Calculated properties

| compound | symmetry | method | refractive index | birefringence | measured |
|---|---|---|---|---|---|
| RbPbF3 | R3c | r2SCAN, of the electrons alone, at long wavelengths | 1.625 | 0.001 | - |
| HoCu₃I₆ | Pmn2₁, orthorhombic | r2SCAN, of the electrons alone, at long wavelengths | 2.173 | 0.244 | - |
| potassium hexafluorohafnate (K₂HfF₆) | P3̄m1, trigonal | r2SCAN, of the electrons alone, at long wavelengths | 1.446 | 0.012 | K2HfF6 (monoclinic, C2/c): refractive index 1.449 (single crystal, least principal value) |
| sodium peroxide (Na₂O₂) | P6₃/mmc, hexagonal | r2SCAN, of the electrons alone, at long wavelengths | 1.571 | 0.189 | - |